First-principles data

1. Hf3TiO8 [R-3m], at 8 GPa: HSE06 hybrid DFT volume 9.9 Å³/atom
2. Ni5Co2Sn [I4/mmm]: HSE03 calculated band gap 0.00 eV
3. D022 VAl3, +2% biaxial strain in the (110) plane, other dimensions held: r2SCAN meta-GGA density of states within about 0.2 eV of the Fermi level 0.221 states/eV per atom, mean Fermi velocity 2.023 10⁵ m/s, energy relative to the unstrained cell 12.02 meV/atom, mean in-plane stress, positive in tension 6.440 GPa
4. KBe2F5 [#5], +0.5% uniaxial strain along [001]: HSE06 hybrid DFT calculated smallest direct gap 9.477 eV, energy relative to the unstrained cell -0.061 meV/atom, uniaxial stress, positive in tension 0.132 GPa